AlCu2Se2S in P-3m1, spin-paired calculation by HSE06 -> computed band gap 0.00 eV
Ir4Sn5 in P-4c2 by r²SCAN+rVV10 -> net magnetic moment μ 0.00 μ_B/atom
Zn3CdS4(210) surface in P-43m by r2SCAN -> surface energy γ 0.66 J/m²
Ga24PdB7N32 in P1 by HSE06 -> computed band gap 1.53 eV